{"compound": "NaCu2InI6", "space_group": "R3", "method": "r2SCAN+rVV10", "density [g/cm³]": 5.13, "energy above competing phases [meV/atom]": 29, "cohesive energy [eV/atom]": 2.65}
{"compound": "NaSrI3", "space_group": "P3m1", "system": "non-spin-polarized", "method": "r2SCAN+rVV10", "density [g/cm³]": 3.90, "cohesive energy [eV/atom]": 3.15}
{"compound": "Li2BeSnSe4", "space_group": "Pc", "method": "r2SCAN+rVV10", "density [g/cm³]": 4.17, "energy above competing phases [meV/atom]": -5, "cohesive energy [eV/atom]": 3.63}
{"compound": "CaBe(OH)4", "space_group": "Cc", "method": "r2SCAN+rVV10", "density [g/cm³]": 2.40, "energy above competing phases [meV/atom]": 41, "cohesive energy [eV/atom]": 4.60}